[HSE06] near-interface oxygen vacancy in a-SiO2/a-InGaZnO4, mixed Ga/In/Zn coordination (1/1/2), 3.3 Å inside a-InGaZnO4 from interface 1 (remark: one site in one model; one charge is only metastable; the glass itself may hold the carrier; includes a wider rearrangement of the stack; not converged with the cell's size; a lower structure may be missing; this method missed its lab check): E − EV of amorphous InGaZnO4 for the vertical +1 → +2 transition = 2.18 eV, ionic relaxation energy in charge state +2 after a vertical transition from charge state +1 = 0.91 eV, offset ΔQ of the potential energy minima in the configuration coordinate diagram, +2/+1 = 4.5 amu^½ Å